Computed values

With r2SCAN (VASP), we obtain for the Li interstitial at SF(4,1) on (0001) in hexagonal C1 Si1 (P6_3mc) (4H polytype, Zhdanov notation read towards the Si face, charge state +1) a q_Bader(Li) at the lowest-energy site near the fault centre of 0.8 e and a minimum Li–C separation, lowest-energy site near the fault center of 1.890 Å.
Calculations on the zinc–zirconium complex (Zn_Al–Zr_Al) in alpha-Al2O3 (charge -1, spin 1/2, about C1 symmetry, nucleus: O with 3 Al at 1.81 to 1.94 Å and 1 Zr at 2.10 Å, 2.1 Å from the atom with the most spin) with DD-PBE0 on HSE06 geometries yield a ¹⁷O A_iso of 0.44 MHz, a ¹⁷O anisotropic HFCC A_aniso (A∥ = A_iso + 2A_aniso) of -5.54 MHz, an oxygen-17 quadrupole coupling constant (QCC) of 2.28 MHz and an atomic spin population (Voronoi partitioning) of 0.063 electrons.
With r²SCAN, we obtain for the aluminum–fluorine complex (Al_Sc–F_O) in C-type Sc2O3 (-1 charge state, on the 6-fold coordinated Sc site (Sc–O = 2.12 Å)) a Q_O (Bader, single atom at r = 3.3 Å from the defect centre) of -1.39 e, a mean Bader charge per atom for 2 O atoms lying 3.4 Å from the defect center of -1.39 e, a Q_O (Bader, single atom at r = 3.6 Å from the defect centre) of -1.40 e, a Q_Sc (Bader, single atom at r = 3.8 Å from the defect centre) of 2.06 e, a Q_Sc (Bader, single atom at r = 3.9 Å from the defect centre) of 2.06 e and a Q_Sc (Bader, single atom at r = 4.3 Å from the defect centre) of 1.95 e.
Calculations on one impact of a neutral 25 eV F atom on Br/Si(100)-(2×1) (two Br per dimer, one on each atom) (along the normal, straight-in line passing 0.93 Å from Br (z = +2.1 Å) and 0.70 Å from Si (z = 0), z from the top, slab at 0 K) with r2SCAN molecular dynamics (remark: not checked against measurements; a longer run might end differently; one trajectory, not a mean) yield a relaxed fluorine depth below the host's highest atom, negative above it, for the atom that stays of -0.6 Å, a number of slab bonds broken and not re-formed between the remaining atoms after relaxation of 1 and a N_new, new bonds in the slab between remaining atoms after relaxing of 0.00.
Calculations on a near-interface Ga dangling bond backed by three N, SiO2 on the polar faces of GaN (0.7 Å into the GaN from interface 1, the Ga face, (0001), of GaN against SiO2, total charge 0, reaction: Ga• + HCl → Ga-Cl + H) with HISS (remark: one path at one site in one model; the released atom ends up bonded, not free; an end point may not be fully relaxed; not checked against measurements) yield an energy change from the isolated neutral dangling bond and gaseous HCl to the final state of 1.22 eV.
With r2SCAN ΔSCF on r2SCAN+rVV10 geometries, we obtain for a surface O atom (bonded to H and Hf, and to Ge of the adsorbate; 0.2 Å above the adsorbate-free surface's top heavy atom) beside intact adsorbed GeCl4 on hydroxyl-covered monoclinic HfO2(-111) with OH densities of 2.3 nm⁻² (terminal) and 2.3 nm⁻² (bridging) (surface coverage 0.76 nm⁻²) (remark: its lab check passed, but had no case like this; at best metastable, as a reacted form is lower) an EB(O 1s) (adsorbate-free surface E_vac = 0, calibrated to one experimental line) of 537.31 eV, a XPS chemical shift of O 1s from the substrate component of 2.10 eV, an O 1s BE shift from the substrate line (initial-state part only) of 1.11 eV and a ΔBE_final(O 1s) vs. substrate peak of 0.99 eV.
Calculations on Cr on In's site in bixbyite In2O3 (Ia-3) (charge +2, spin 1/2, on the In site with 6 O at a mean 2.19 Å, about C2 symmetry, nucleus: O with 1 Cr at 1.73 Å and 2 In at 2.38 to 2.49 Å, 1.73 Å from the atom with the most spin, mean of 2 alike) with r2SCAN on HSE06 geometries yield an oxygen-17 quadrupole coupling constant (QCC) of -3.01 MHz and an atomic spin population (Voronoi partitioning) of -0.079 electrons.
Calculations on C on Si's site next to interstitial K in α-quartz SiO2 (P3221) (charge 0, spin 1/2, about C1 symmetry, nucleus: C with 3 O at 1.31 to 1.38 Å and 1 K at 3.04 Å, part of the defect and with the most spin) with r2SCAN on HSE06 geometries (remark: in a test radical the isotropic part was over 25% off the all-electron value) yield an A_iso(¹³C) of 529 MHz and a b(¹³C) (where A∥ = a + 2b) of 72.0 MHz.
With r2SCAN+rVV10, we obtain for one Kr atom in non-crystalline Ta2O5 (at one cell's bottleneck, in a ring of 6 Ta and 6 O atoms, centred 1.27 Å from the nearest atom of the undisturbed glass, closest contact Kr to O 2.65 Å, at the transition state) (remark: a learned potential made the glass; bonds of the glass change) a Bader charge on Kr of 0.06 e, a largest single-atom displacement of the glass network of 1.46 Å and a glass deformation energy E_def of 2.39 eV.
Calculations on the removal of one surface atom as GaCl3(g) on (0001)-oriented GaN with NH2 (θ = 0.75) and NH3 (θ = 0.25) preadsorbed on separate top Ga atoms, plus HCl adsorbed at an areal density of 7.6 × 10¹⁴ cm⁻² (1.05 nm² surface cell) with RPBE//r2SCAN+rVV10 (remark: not checked against measurements; a rebuilt layer, which a real surface needn't reach; an upper bound; the polar slab has an unscreened field) yield a ΔE_rem (minimum over sites found, any ligands supplied by the surface) of 1.09 eV.
With r2SCAN molecular dynamics, we obtain for the recoil ejection of GeHSiCl3 from the surface of HCl-modified H:Si0.5Ge0.5(100)-(2×1) (3.3 added HCl/nm², originally one H per dimer atom) (GeHSiCl3 launched outward along the surface normal as a whole with 9.963 eV, one trajectory, 1 Ge-Ge and 1 Ge-Si bonds to the substrate, Ge 3.46 Å under the highest atom, 1.22 nm² surface cell, 0 K) a GeHSiCl3 center-of-mass kinetic energy along the surface normal at 18.39 fs of 9.16 eV, a GeHSiCl3 center-of-mass kinetic energy along the surface normal at 35.99 fs of 7.72 eV, a GeHSiCl3 center-of-mass kinetic energy along the surface normal at 55.79 fs of 6.15 eV, a GeHSiCl3 center-of-mass kinetic energy along the surface normal at 90.99 fs of 1.14 eV, a GeHSiCl3 center-of-mass kinetic energy along the surface normal at 126.19 fs of 1.01 eV and a GeHSiCl3 center-of-mass kinetic energy along the surface normal at 137.19 fs of 2.37 eV.
Calculations on the conversion of adsorbed Ir(acac)(CO)2 into Ir(CH3C(O)CC(CH3)O)(CO)2* and H* on Ir(211) pre-covered with 7.7 CO species nm⁻² (1.82 nm² cell, acac: acetylacetonate) with harmonic transition-state theory on r2SCAN+rVV10//rev-vdW-DF2 (remark: the same calculation in rev-vdW-DF2 missed its lab check on clean surfaces' barriers; the barrier may be far too high, as the path may not begin at the reactant's lowest pose; may be too fast, as any rise to the separated fragments isn't counted) yield a log10 of the reactive sticking probability at 300 °C, assuming no blocking by the layer of 0.0.
With r2SCAN on r2SCAN+rVV10 geometries, we obtain for an O atom (bonded to H and C, and to La of the surface) of intact adsorbed acetic acid on bare hexagonal La2O3(0001) (coverage 0.83 per nm²) (remark: at best metastable, as a reacted form is lower; a little less sure, as it converged slowly) a Bader charge of O with the core hole (hole charge included) of -0.75 e and a core-hole-induced increase in the adsorbate's Bader electron count (overestimates CT) of 0.25.
Calculations on the aqueous oxidation of the Si-Sb bond of SiH2(OH)-SbH2 (a cluster model of antimony-doped silicon) by peracetic acid (3 further explicit waters, etchant at 1 mol/L, multistep oxidation) with LC-ωPBE-D3(BJ)/SMD//B3LYP-D4 (remark: this method missed its lab check) yield a free energy of the adduct intermediate relative to the isolated reactants at 25 °C of 84.8 kJ/mol and a relative free energy of TS2 with respect to the isolated reactants (Sb-O formation, Si-Sb and O-O bond cleavage, transfer of 2 H, at 25 °C) of 95.9 kJ/mol.
With transition-state theory on HSE06-D3(BJ) on r2SCAN+rVV10 geometries, we obtain for one Br atom on free-standing graphene with a 21.8° tilt boundary of pentagons and heptagons (remark: not checked against measurements; bonds of the sheet break open; a lower site may be missing; the atom probably desorbs more easily than it passes; rough, by a factor of ten or more; no tunnelling) a decadic logarithm of the rate coefficient in s⁻¹ for surmounting the through-sheet barrier from the landing site at 25 °C of -175.8 and a decadic logarithm of the rate coefficient in s⁻¹ for surmounting the through-sheet barrier from the landing site at 400 °C of -71.9.
With HSE, we obtain for an O vacancy complexed with NH near the Al2O3-Si(001) interface (0.2 Å into amorphous Al2O3 from interface 1, the upper Si(001) face against Al2O3) (remark: one site in one model; one charge is only metastable; the passivant doesn't stay bonded at the defect; its rebonding leaves an atom further out short of a bond; this method missed its lab check) a thermodynamic transition level ε(0/-1) relative to the Si valence band maximum of 1.85 eV, a thermodynamic transition level ε(0/-2) relative to the Si valence band maximum of 1.61 eV and a thermodynamic transition level ε(-1/-2) relative to the Si valence band maximum of 1.37 eV.
Calculations on the reaction GaCl3(g) + NH2* → NH(GaCl2)* + HCl(g) (exchange with a surface group; the two bonds swap partners) at a surface Al atom on H/AlN(0001), with the reaction site excluded from the H coverage (H-covered to 0.75 monolayer, next to an H-covered Al, 1.00 nm² periodic surface cell) with HSE06-D3(BJ)//r2SCAN+rVV10 (remark: not checked against measurements; the surface rearranged as it relaxed) yield an energy change on going from the separated reactants to the separated products of -0.79 eV.
With r²SCAN, we obtain for a freestanding 1.88 nm thick membrane with (101) surface orientation, made of tetragonal Al3 Os2 (I4/mmm) (31-atomic-layer slab with two Al-terminated surfaces, each cleaved 0.59 Å above the underlying Al layer) (remark: magnetic here, unlike the bulk, perhaps spuriously) a geometry-optimised interlayer separation (layers 1 and 2 from the top) of 0.314 Å, a geometry-optimised interlayer separation (layers 2 and 3 from the top) of 0.591 Å and a geometry-optimised interlayer separation (layers 3 and 4 from the top) of 0.532 Å.
Calculations on a Zn atom (bonded to 4 O at 1.96 to 2.08 Å; 2.0 Å from the defect's centre; 0.1 Å into the amorphous In3GaZn2O8 from the interface) at an O vacancy (charge +2; 0.4 Å into the amorphous HfO2 from the interface) in a stack of amorphous HfO2 on amorphous In3GaZn2O8 with PBEsol ΔSCF on HSE06 geometries (remark: atoms' shifts narrowly missed their lab check; one small model of the interface; includes a wider rearrangement of the stack; atoms move off their sites) yield a Zn 2p chemical shift relative to the same atom in the absence of the defect of 0.38 eV, an initial-state contribution to the Zn 2p core-level shift relative to the same atom without the defect of 0.48 eV and a final-state component of the Zn 2p CLS vs. the same atom in the defect-free cell of -0.10 eV.
With PBEsol on HSE06 geometries, we obtain for a copper-for-yttrium substitution in bixbyite Y2O3 (charge +1, spin 1/2, on the Y site with 6 O at a mean 2.28 Å, about C1 symmetry, nucleus: Cu with 4 O at 1.86 to 1.91 Å, part of the defect, 3.23 Å from the atom with the most spin) (remark: transition-metal guests' couplings missed their lab check) an isotropic hyperfine coupling constant a_iso for ⁶³Cu of 0.72 MHz and a ⁶³Cu anisotropic hyperfine constant b (A∥ = a + 2b) of 3.77 MHz.
Calculations on the surface step Si3H8* → SiH3SiH2* + SiH3* on Si-terminated tetragonal WSi2(112) with a preadsorbed CO coverage of 9.6 nm⁻² (surface cell area 1.24 nm²) with harmonic transition-state theory on rev-vdW-DF2 (remark: this method missed its lab check on clean surfaces' barriers; the layer has a lower arrangement that the search missed; the surface itself rearranges; counts from the reactant's rearranged layer; the search may have missed a lower arrangement of the layer; may include a further rebuilding of the surface; the layer is metastable; a lower path may have been missed; no saddle, and the path may rise further) yield a log10 of the reactive sticking probability at 300 °C, assuming no blocking by the layer of -24.0.
With r²SCAN, we obtain for layered hexagonal (held flat) AlN with Ca on 8.33% of the cation sites and Hf on 8.33% of the cation sites (clamped to the wurtzite phase's (0001) plane at +3% biaxial strain, one quasi-random Al40Ca4Hf4N48 cell) (remark: not checked against measurements) a total energy difference with respect to the wurtzite-phase film of 187.6 meV per formula unit.
With PBE0-D3(BJ)/SMD//B3LYP-D4, we obtain for the oxidation by aqueous H2O2 of the Si–Si bond in silicon modeled as a SiH2(SiH3)–SiH3 cluster (etchant 1 mol dm⁻³, 1 additional explicit solvent water, stepwise oxidation) (remark: this method missed its lab check) a Δ‡G at 25 °C (greatest increase from the reactants or any preceding local minimum) of 139.0 kJ/mol and a log10(k_Eyring/s⁻¹) per bond at 25 °C with 1 mol/L etchant of -11.6.
With r²SCAN, we obtain for the Σ13 (431)[-111] symmetric tilt grain boundary in bcc Mo (pulled along its normal at 0 K with the lateral lattice held, 40-site bicrystal 2.7 Å across at its narrowest with boundaries 13 Å apart) (remark: not checked against measurements) a σ_ideal/σ_ideal,bulk − 1, bulk pulled the same way in its primitive cell of -34.0 %.